DFT results

| compound | symmetry | system | functional | remark | WF shift vs. the pristine surface [eV] |
|---|---|---|---|---|---|
| Rh (rhodium) | No. 225 | foreign Co atom on the (111) crystal face, Co dopant occupying a step-edge Rh lattice site, one dopant per 8.0 Å step length, non-reconstructed (332) vicinal slab, 12.3 Å terraces, close-packed B-step with a triangular microfacet | PBEsol | converged only to about 0.04 eV | 0.08 |